Simulation summary

With r²SCAN+rVV10, we obtain for the band of the bend of OH bonded to Ga and In (the 2nd highest in wavenumber of 4 such; one mode per cell) at the reacting site after the step O-H* + O-WF5* → (O)2WF4* + HF (earlier: WF6 binds at O-H and loses F as HF) on a-InGaZnO4 terminated by OH at an areal density of 6.9 nm⁻² (1.2 nm² cell) (remark: not checked against measurements; one small patch, and a learned potential made the glass; the product may have lower forms) an infrared intensity (per cell, field normal to the surface) of 2.5 km/mol.

With harmonic transition-state theory on optB88-vdW//rev-vdW-DF2, we obtain for CH3CH(CH2)CH3* → CH3C(CH2)CH3* + H* on Al/Cu-terminated θ-CuAl2(101) (remark: the same calculation in rev-vdW-DF2 missed its lab check on barriers) a log10 of the forward rate constant in s⁻¹ (200 °C) of 2.7, a log10 of the forward rate constant in s⁻¹ (300 °C) of 4.4, a log10 of the forward rate constant in s⁻¹ (400 °C) of 5.7 and a log10 of the backward rate constant in s⁻¹ (300 °C, per site at unit coverages) of 7.2.

With B3LYP-D4/C-PCM, we obtain for aqueous Zr-O scission with H3PO4 as the etching species (Zr(OH)3-OZr(OH)3 cluster for ZrO2) (3 further explicit waters, etchant at 1 mol/L, a path on which the metal first binds the new group) (remark: this method missed its lab check; the metal has fewer neighbors than in many solids, so may react far more easily than its film; the metal may hold too few waters; ωB97M-V's barriers on metals are below measured ones; forms with a further bridge, which can be much lower, were left out) a Gibbs energy rise at 25 °C (between the two points that set ωB97M-V's barrier) of 39.9 kJ/mol.

Calculations on a beryllium substitutional in diamond (carbon) (charge -1, spin 1/2, about C3v symmetry, nucleus: Be with 4 C at 1.63 to 1.79 Å, part of the defect, 1.79 Å from the atom with the most spin) with hybrid DFT (HSE06) yield a principal ⁹Be hyperfine value (smallest in size) of -5.57 MHz, a principal ⁹Be hyperfine value (middle in size) of 5.88 MHz and a principal ⁹Be hyperfine value (largest in size) of 5.88 MHz.

With r²SCAN with semicore states, we obtain for an O atom (bonded to 1 In and 2 Ga at 1.80 to 2.09 Å) in amorphous In-Ga oxide (In:Ga = 3:1) (defect-free, quenched sample 7) (remark: such values missed their lab check; a learned potential made the glass) a quadrupole coupling C_Q of ¹⁷O of 3.89 MHz.

With DFT (r2SCAN), we obtain for a Zn atom (bonded to 4 O; to 5 O without the defect; 3.64 Å from the defect) at interstitial H (charge -1; as H on metal; nearest metals Zn at 1.7 Å, Zn at 1.8 Å, Zn at 1.9 Å, Ga at 3.5 Å and In at 3.5 Å) in a-In–Ga–Zn–O with cation ratio In:Ga:Zn = 2:1:3 (remark: not checked against measurements; a learned potential made the glass; usually not the lowest form at this charge; includes a lasting rearrangement of the glass; without the cell's charged background, about 0.2 eV higher per unit of positive charge; with the core hole its sign may differ) an initial-state Zn 1s binding-energy shift (relative to its element's mean in the defect-free film) of 0.01 eV and an initial-state Zn 1s binding-energy shift (relative to the same atom without the defect) of 0.10 eV.

Calculations on MeOH adsorbed on Pt(111), with a quarter layer of O in fcc hollows (2×2) (coverage 0.94 per nm², intact) with r²SCAN+rVV10 yield a deformation energy of the surface of 0.06 eV, a deformation energy of the adsorbate of 0.02 eV, an interaction energy of the deformed adsorbate and surface of -0.86 eV, a nonlocal dispersion term of the adsorption energy of -0.27 eV, a zero-point energy change on adsorption of 0.06 eV and a highest harmonic wavenumber of the adsorbate of 3666 cm-1.

With LAK on r²SCAN geometries, we obtain for an O atom (bonded to 1 In, 1 Ga and 1 Zn; 2.91 Å from the defect) at an O vacancy holding one H (charge -1; as H on metal; the missing O was bonded to 3 Ga; nearest metals Ga at 1.7 Å, Ga at 1.7 Å, Ga at 1.7 Å, Ga at 3.5 Å and Ga at 3.7 Å) in a-In–Ga–Zn–O with cation ratio In:Ga:Zn = 1:4:1 (remark: such values missed their lab check; a learned potential made the glass; metals trap two of the electrons, and in HSE06 such forms are almost never as stable as charge +1; the sign means little, as η is near 1) a quadrupole coupling C_Q of ¹⁷O of -4.36 MHz.